a-InGaZnO4 (low density, 5.24 g/cc), O atom (bonded to 3 In at 2.02 to 2.10 Å), sample 4, generated by quenching, no defect introduced
functional: r²SCAN
remark: such values missed their lab check; a learned potential made the glass
quadrupole coupling C_Q of ¹⁷O: 4.72 MHz
field-gradient asymmetry η: 0.56